rhombohedral Bi (space group R-3m) by r²SCAN (remark: doubtful) => mean density of states in a window of roughly ±0.2 eV centred on EF 0.033 states/eV per atom
LiPt4PBi2 (space group P4/mmm) by PBE => mean density of states in a window of roughly ±0.2 eV centred on EF 0.541 states/eV per atom